Computed values

| Compound | Case | Functional | Remark | Quadrupole coupling C_Q of ⁷¹Ga [MHz] |
|---|---|---|---|---|
| InGaZnO$_4$ in a low-density amorphous state at 5.53 g/cm³ | Ga atom (bonded to 4 O; 3.88 Å from the defect) at an O vacancy holding one H (charge -1; as H on metal; the missing O was bonded to 2 In and 1 Zn; nearest metals In at 2.0 Å, In at 2.1 Å, Zn at 2.7 Å, Zn at 3.5 Å and In at 3.6 Å) | LAK on r2SCAN geometries | such values missed their lab check; a learned potential made the glass; it may ionize in a larger cell; metals trap two of the electrons, and in HSE06 such forms are almost never as stable as charge +1 | 19.1 |